DFT results

Crystal  Space group  Functional  Remark  Conduction-band effective mass [m_e]
Cd₃STeSe  Cm  DFT-PBEsol  doubtful: the gap is so narrow that the bands may be inverted  0.05
HgSnCl₆  R3̄  TM  -  0.40
Mg₂Al₂S₃Te₂  P3̄m1  DFT (LDA)  -  0.34
TiRhAs  F4̄3m  SCAN  -  0.61